First-principles data

Zr5P2S4 (R-3m, no. 166), substitutional As impurity at the P site, 1 in 6 by HSE06+D3(BJ) → DOS near EF (about ±0.4 eV) 0.272 states/eV per atom
SrZn11 (I41/amd, no. 141), substitutional Hg impurity at the Zn site (site 1 of 3), 1 in 22 by r²SCAN → DOS near EF (about ±0.4 eV) 0.184 states/eV per atom